We ran rev-vdW-DF2 on CCCC adsorbed on Si-terminated TaSi2(10-12) (remark: this method missed its lab check) and found that its formation energy (reference species: CH₄(g), H₂(g)) is 5.59 eV.
We ran r²SCAN+rVV10 + SOC on Zn-for-B substitution in a suspended h-BN monolayer (remark: the conduction band edge is a weakly bound state; such values missed their lab check) and found that its (+1/0) charge transition level below the CBM is 5.64 eV and its (0/−1) charge transition level below the CBM is 3.64 eV.